Computed values

With PET-MAD-S 1.6 (machine-learned potential), we obtain for Ca$_{2}$Cl$_{3}$F (Pmn2$_{1}$, No. 31) (remark: doubtful: the cell and its end members may not have kept one structure) an energy of mixing from CaF2 and CaCl2 in the Pnma structure of 22.86 meV/atom.